DFT results

formula, space group, case, theory, remark, ⁴⁷Ti anisotropic hyperfine coupling b (A∥ = a + 2b) [MHz]
HfZrO4, "Pc, monoclinic", "Ti dopant on a Hf site complexed with a La dopant on a Hf site, polar orthorhombic phase, Hf and Zr in alternate (001) planes, charge 0, spin 1/2, about C1 symmetry, nucleus: Ti with 7 O at 1.86 to 2.40 Å, part of the defect, 2.16 Å from the atom with the most spin", HSE06 hybrid DFT, "transition-metal guests' couplings missed their lab check; a lower, rearranged state exists; the orbital term is left out, and may be large", 0.24
anatase TiO2, -, "N dopant on an O site complexed with a N dopant on an O site, charge +1, spin 1/2, about Cs symmetry, nucleus: Ti with 4 O at 1.84 to 1.93 Å and 2 N at 1.90 to 2.23 Å, 2.23 Å from the atom with the most spin", HSE06 hybrid DFT, "hardly checked against measurements for such a metal; this charge is never the stable one; the orbital term is left out, and may be large", 0.40
AlN, -, "Ti dopant on an Al site complexed with a Li dopant on an Al site, charge -2, spin 1/2, about Cs symmetry, nucleus: Ti with 4 N at 1.86 to 2.16 Å, part of the defect and with the most spin", DD-PBE0 on HSE06 geometries, "transition-metal guests' couplings missed their lab check; the orbital term is left out, and may be large", 15.8
zinc-blende GaAs, F-43m, "interstitial Ti, charge +1, spin 3/2, about Td symmetry, nucleus: Ti with 4 Ga at 2.63 Å and 6 As at 2.85 Å, part of the defect and with the most spin", HSE06 hybrid DFT, "transition-metal guests' couplings missed their lab check; the orbital term is left out, and may be large", 0.00